First-principles data

ZrTaSeTe3 (space group P3m1, No. 156), under biaxial strain of -0.5% in the (0001) plane
functional: r2SCAN+D3(BJ)
lattice constant a: 3.767 Å
lattice constant c: 13.35 Å
density: 7.432 g/cm³
mean distance to the nearest neighbour: 2.770 Å
shortest distance from Zr to its first shell of neighbours: 2.666 Å
longest distance from Zr to its first shell of neighbours: 2.887 Å

WP4 (space group C2/c)
functional: HSE
calculated band gap: 0.00 eV

Be2Pb2BiSb3 (space group C2, No. 5)
functional: r²SCAN
volume: 30.0 Å³/atom

MnNiGa (space group I4mm, No. 107)
functional: GGA-PBEsol
elastic constant C12: 71.82 GPa
elastic constant C13: 150.3 GPa
elastic constant C33: 198.9 GPa
elastic constant C44: 121.1 GPa
largest spin moment on one atom: 2.494 μB
Poisson's ratio (Hill average): 0.308